Q: What does G₀W₀@r2SCAN give for Au3Mg (Pm-3m)?
A: The lifetime of electrons at 2 eV by G0W0 is 13.0 fs, the inelastic mean free path of electrons at 2 eV by G0W0 is 15.7 nm, the inelastic mean free path of electrons at 5 eV by G0W0 is 4.1 nm, the lifetime of holes at 2 eV by G0W0 is 17.5 fs and the inelastic mean free path of holes at 2 eV by G0W0 is 13.2 nm.

Q: What does G₀W₀@r2SCAN give for Mg2AuGa8 (P4/mmm) (start: r²SCAN)?
A: The lifetime of electrons at 2 eV by G0W0 is 12.2 fs, the inelastic mean free path of electrons at 2 eV by G0W0 is 11.6 nm, the lifetime of holes at 2 eV by G0W0 is 10.7 fs, the inelastic mean free path of holes at 2 eV by G0W0 is 11.4 nm and the inelastic mean free path of electrons at 5 eV by G0W0 is 2.8 nm.

Task: estimate the G₀W₀@r2SCAN result for Ta2CN (P-6m2).
Answer: lifetime of electrons at 2 eV by G0W0 7.8 fs, inelastic mean free path of electrons at 2 eV by G0W0 4.5 nm, inelastic mean free path of electrons at 5 eV by G0W0 1.5 nm, lifetime of holes at 2 eV by G0W0 5.1 fs and inelastic mean free path of holes at 2 eV by G0W0 1.3 nm

Q: What does G₀W₀@r2SCAN give for B2 RuV?
A: The lifetime of electrons at 2 eV by G0W0 is 2.1 fs, the inelastic mean free path of electrons at 2 eV by G0W0 is 0.9 nm, the inelastic mean free path of electrons at 5 eV by G0W0 is 1.2 nm, the lifetime of holes at 2 eV by G0W0 is 9.0 fs and the inelastic mean free path of holes at 2 eV by G0W0 is 4.8 nm.

Task: estimate the G₀W₀@r2SCAN result for rock-salt InP (Fm-3m).
Answer: lifetime of electrons at 2 eV by G0W0 9.1 fs, inelastic mean free path of electrons at 2 eV by G0W0 12.2 nm, inelastic mean free path of electrons at 5 eV by G0W0 3.9 nm, lifetime of holes at 2 eV by G0W0 3.5 fs and inelastic mean free path of holes at 2 eV by G0W0 3.5 nm

Task: estimate the G₀W₀@r2SCAN result for BiSb (Fm-3m).
Answer: lifetime of electrons at 2 eV by G0W0 10.5 fs, inelastic mean free path of electrons at 2 eV by G0W0 20.0 nm, inelastic mean free path of electrons at 5 eV by G0W0 3.1 nm, lifetime of holes at 2 eV by G0W0 7.5 fs and inelastic mean free path of holes at 2 eV by G0W0 8.9 nm

Task: estimate the G₀W₀@r2SCAN result for Cu2Te (P6_3/mmc).
Answer: lifetime of electrons at 2 eV by G0W0 8.6 fs, inelastic mean free path of electrons at 2 eV by G0W0 8.7 nm, inelastic mean free path of electrons at 5 eV by G0W0 2.5 nm, lifetime of holes at 2 eV by G0W0 8.2 fs and inelastic mean free path of holes at 2 eV by G0W0 2.1 nm

Q: What does G₀W₀@r2SCAN give for TaBeB (P63/mmc)?
A: The lifetime of electrons at 2 eV by G0W0 is 22.5 fs, the inelastic mean free path of electrons at 2 eV by G0W0 is 17.4 nm, the inelastic mean free path of electrons at 5 eV by G0W0 is 2.2 nm, the lifetime of holes at 2 eV by G0W0 is 26.6 fs and the inelastic mean free path of holes at 2 eV by G0W0 is 11.5 nm.

Q: What does G₀W₀@r2SCAN give for Sb2As (P-3m1)?
A: The lifetime of electrons at 2 eV by G0W0 is 8.2 fs, the inelastic mean free path of electrons at 2 eV by G0W0 is 11.7 nm, the inelastic mean free path of electrons at 5 eV by G0W0 is 2.8 nm, the lifetime of holes at 2 eV by G0W0 is 9.5 fs and the inelastic mean free path of holes at 2 eV by G0W0 is 11.0 nm.

Task: estimate the G₀W₀@r2SCAN result for Y2NaSeS2 (P6_3/mmc) (start: r²SCAN).
Answer: lifetime of electrons at 2 eV by G0W0 2.1 fs, inelastic mean free path of electrons at 2 eV by G0W0 0.8 nm and inelastic mean free path of electrons at 5 eV by G0W0 0.5 nm

Task: estimate the G₀W₀@r2SCAN result for PdAu2Te6 (P-31m).
Answer: lifetime of electrons at 2 eV by G0W0 4.4 fs, inelastic mean free path of electrons at 2 eV by G0W0 2.8 nm, inelastic mean free path of electrons at 5 eV by G0W0 2.0 nm, lifetime of holes at 2 eV by G0W0 7.4 fs and inelastic mean free path of holes at 2 eV by G0W0 5.7 nm

Q: What does G₀W₀@r2SCAN give for IrZr (Cmcm)?
A: The lifetime of electrons at 2 eV by G0W0 is 9.8 fs, the inelastic mean free path of electrons at 2 eV by G0W0 is 2.9 nm, the inelastic mean free path of electrons at 5 eV by G0W0 is 0.7 nm, the lifetime of holes at 2 eV by G0W0 is 10.0 fs and the inelastic mean free path of holes at 2 eV by G0W0 is 3.1 nm.